{"formula": "rhombohedral Al7P3AsSb3", "sg": "R3m", "xc": "PBEsol", "remark": "without LO-TO splitting", "highest optical phonon frequency at Γ [1/cm]": 438}
{"formula": "monoclinic BeCdSe2", "sg": "Cm", "case": "at 0.5 GPa", "xc": "r2SCAN", "static dielectric constant": 9}
{"formula": "trigonal Ga2Al2N3P", "sg": "P3m1", "case": "on the lattice of In2Al2N3P", "xc": "PBEsol", "near-Fermi-level density of states (DOS, window half-width ≈ 0.2 eV) [states/eV per atom]": 0.110}
{"formula": "tetragonal Ru2CuNi", "sg": "P4mm", "xc": "MACE-MPA-0 (machine-learned potential)", "minimum optical phonon frequency ω_min at the Γ point (imaginary modes negative) [1/cm]": 124.0}